First-principles data

At the binary-encounter-Bethe (BEB) theory on Hartree-Fock orbitals with an ωB97M-V threshold level, gaseous SOBr (name: bromooxosulfur) (remark: not checked against measurements) shows a total electron impact ionisation cross-section at 70 eV of 7.86 Å², a total electron impact ionisation cross-section at 100 eV of 7.65 Å², a total electron impact ionisation cross-section at 200 eV of 6.05 Å², a total electron impact ionisation cross-section at 500 eV of 3.54 Å² and a total electron impact ionisation cross-section at 1000 eV of 2.14 Å².
According to binary-encounter-Bethe (BEB) theory on Hartree-Fock orbitals with an ωB97M-V threshold, gaseous InCl2(AsH3) (name: (arsine)dichloroindium) (remark: not checked against measurements) has a total electron impact ionisation cross-section at 70 eV of 15.1 Å², a total electron impact ionisation cross-section at 100 eV of 14.4 Å², a total electron impact ionisation cross-section at 200 eV of 11.2 Å², a total electron impact ionisation cross-section at 500 eV of 6.54 Å² and a total electron impact ionisation cross-section at 1000 eV of 3.97 Å².